Simulation summary

| compound | space group | case | theory | aggregate shear-wave velocity VS [km s⁻¹] | elastic-constant Debye temperature TD [K] |
|---|---|---|---|---|---|
| NbW | Pm-3m | - | PET-OMAD-S (machine-learned potential) | 2.125 | 279.9 |
| Ga₂AlBN₄ | P-42m | - | DFT-PBEsol | 5.266 | 818.7 |
| B₂AsSb | R3m | - | DFT-PBEsol | 4.194 | 548.1 |
| BaSr₃Cl₈ | Pm-3m | - | PET-OMAD-S (machine-learned potential) | 1.988 | 217.4 |
| CaLa₃ | Pm-3m | - | PET-OMAD-S (machine-learned potential) | 1.242 | 126.0 |
| Ba₃PbF₈ | Pm-3m | - | PET-OMAD-S (machine-learned potential) | 1.820 | 229.0 |
| Zn₂SSe | P3m1 | -0.8% (0001) biaxial strain | DFT-PBEsol | 2.503 | 305.0 |
| BaAlSiH | P3m1 | -0.8% uniaxial strain along [0001] | DFT-PBEsol | 3.251 | 391.8 |